Simulation summary

At the DFT-PBEsol level, chalcopyrite silver gallium sulfide in I4̄2d shows a hole conductivity effective mass (directional harmonic mean) of 0.353 m₀ and a median optical transition energy E_med of 5.156 eV.

At the TASK level, Sr₃NiO₄ (strontium nickel oxide) in Pm3̄m (on the lattice of Sr3PbO4) shows a hole conductivity effective mass (directional harmonic mean) of 1.153 m₀ and a maximum local spin moment of 1.692 Bohr magnetons.

According to DFT-HSE06, lithium tetraselenophosphate in Pmn2₁ (-2.4% biaxial strain in the (010) plane) (remark: doubtful) has a hole conductivity effective mass (directional harmonic mean) of 1.283 m₀.

At the r2SCAN+D3(BJ) level, SiP₂O₆F₂ in P3̄ (remark: doubtful) shows a hole conductivity effective mass (directional harmonic mean) of 2.622 m₀.

At the DFT-r2SCAN level, AgAlGeS₄ in I4̄ (-1% uniaxial strain along [001]) shows a hole conductivity effective mass (directional harmonic mean) of 1.259 m₀, a median optical transition energy E_med of 6.466 eV, an E_strain of 0.168 meV atom⁻¹ and an applied uniaxial stress (σ > 0 for tension) of -0.222 GPa.

According to mBJ, calcium tetraborate in Cmcm (+3.6% biaxial strain in the (001) plane, other dimensions held) has a hole conductivity effective mass (directional harmonic mean) of 3.464 m₀.

At the DFT-r2SCAN level, Be₄MgTe₅ (beryllium magnesium telluride) in I4̄m2 (on the lattice of Be4CdTe5) shows a hole conductivity effective mass (directional harmonic mean) of 0.390 m₀ and a median optical transition energy E_med of 5.580 eV.

At the MGGAC level, quartz-type germanium dioxide (remark: doubtful) shows a hole conductivity effective mass (directional harmonic mean) of 4.250 m₀.

At the mBJ level, SnGeSi4N8 in Pm (+1% uniaxial strain along [100]) (remark: doubtful) shows a hole conductivity effective mass (directional harmonic mean) of 1.716 m₀.

At the LAK level, AlB₂N₂As in Fmm2 shows a hole conductivity effective mass (directional harmonic mean) of 0.653 m₀.

At the rev-vdW-DF2 level, hafnium trisulfide in Cmcm shows a hole conductivity effective mass (directional harmonic mean) of 0.889 m₀.

At the DFT-HSE06 level, Li2HgGeS2Se2 in Fmm2 (+2% biaxial strain in the (001) plane, other dimensions held) (remark: doubtful) shows a hole conductivity effective mass (directional harmonic mean) of 0.623 m₀.

According to r2SCAN+rVV10, Na2AlH5 in P4/mmm (+2.4% biaxial strain in the (110) plane) has a hole conductivity effective mass (directional harmonic mean) of 0.917 m₀, a median optical transition energy E_med of 7.498 eV, an E_strain of 2.745 meV atom⁻¹ and a mean in-plane stress (negative in compression) of 1.447 GPa.

According to DFT-r2SCAN, PbCd₄Se₅ (lead cadmium selenide) in Imm2 (-4.5% uniaxial strain along [001], other dimensions held) (remark: doubtful) has a hole conductivity effective mass (directional harmonic mean) of 3.893 m₀.

At the WC level, Pb₄O₂TeSe in Amm2 shows a hole conductivity effective mass (directional harmonic mean) of 0.456 m₀.

According to MGGAC, CH₇Al₃O in P1̄ (on the lattice of CH7Ga3O) (remark: doubtful) has a hole conductivity effective mass (directional harmonic mean) of 1.260 m₀.